DFT results

[HSE06+rVV10 on r2SCAN+rVV10 geometries] one Ni atom on free-standing pristine monolayer GaSe (remark: the same calculation in r2SCAN+rVV10 missed its lab check): E_ads at the most favorable site, referenced to the isolated atom, positive for binding = 3.13 eV, energy at the penetration transition state, referenced to the free atom = -1.64 eV
[rev-vdW-DF2 on r2SCAN+rVV10 geometries] isolated Pb atom on substrate-free single-layer h-BN with a 21.8° misorientation tilt boundary of pentagons and heptagons having homonuclear B-B bonds (remark: the same calculation in r2SCAN+rVV10 missed its lab check): E_ads at the most favorable site, referenced to the isolated atom, positive for binding = 0.67 eV, energy at the penetration transition state, referenced to the free atom = 6.26 eV, energy change from an adatom on the pristine sheet to the most stable site = -0.18 eV, energy at the top of the pass-through path measured from the adatom state on the pristine monolayer = 6.74 eV